{"compound": "5-layer stack of BN in Ab Bc Ab Ca Ab stacking", "system": "registry given bottom first, anions in caps", "method": "rev-vdW-DF2", "remark": "not checked against measurements; this method probably binds layers somewhat too strongly", "interlayer binding energy per interface [meV/Å²]": 21.32}
{"compound": "AbA/BcB/CaC/AbA/CaC-stacked 5-layer WS2", "system": "registry given bottom first, anions in caps", "method": "rev-vdW-DF2", "remark": "not checked against measurements; this method probably binds layers somewhat too strongly", "interlayer binding energy per interface [meV/Å²]": 22.55}